First-principles data

* W2CoB2 (Immm), r2SCAN structure, axes a < b < c: PBEsol + Boltzmann transport with a constant mean free path (remark: the same calculation in r2SCAN missed its lab check; the mean Hall coefficient's sign depends on the scattering that is assumed) ordinary weak-field Hall coefficient at 295 K (negative if electron-like) (field along a) 0.617 ×10⁻¹⁰ m³/C, ordinary weak-field Hall coefficient at 295 K (negative if electron-like) (field along b) -0.525 ×10⁻¹⁰ m³/C, ordinary weak-field Hall coefficient at 295 K (negative if electron-like) (field along c) 1.93 ×10⁻¹⁰ m³/C, ordinary weak-field Hall coefficient at 295 K (negative if electron-like) (averaged over directions) 0.673 ×10⁻¹⁰ m³/C
* gaseous CoMe(CO), name: carbonyl(methyl)cobalt: PBE0-D3(BJ)//ωB97X-D3(BJ) (remark: not checked against measurements; the double hybrid and the other functionals disagree) adiabatic electron affinity 1.07 eV, anion vertical detachment energy 1.23 eV